Simulation summary

r2SCAN+U predicts that As2Co2CuO8 in P-1, triclinic (absolute temperature 600 K) has a cubic forces at classical thermal displacements percent of harmonic of 23, a four phonon percent of heat carrying phonons scattering of 14 and a tunnelling percent of conductivity of 13.